Crystal; Space group; System; Functional; Result
hexagonal Hf2Zr2C2SeS; P-6m2; SL with (m, n) = (3, 3); DFT (PBEsol); density of states within about 0.4 eV of the Fermi level 0.211 states/eV per atom
gamma′-NbCo3; -; -; WC; density of states within about 0.4 eV of the Fermi level 1.072 states/eV per atom
HfSc2Au; P4/mmm; -; PBEsol+SOC; density of states within about 0.4 eV of the Fermi level 1.091 states/eV per atom
triclinic Ni2GaSiGe2; P1; -; SG4; density of states within about 0.4 eV of the Fermi level 0.267 states/eV per atom
orthorhombic Ta5V5Cu2 intermetallic; Pmmm; SL with (m, n) = (1, 1); HSE06 hybrid DFT; density of states within about 0.4 eV of the Fermi level 0.922 states/eV per atom
Ni6MnBi; R-3m; 2 + 2 superlattice; HSE06 hybrid DFT; "density of states within about 0.4 eV of the Fermi level 0.167 states/eV per atom; spin polarisation near the Fermi level 26.14 %; largest spin moment on one atom 3.962 μB"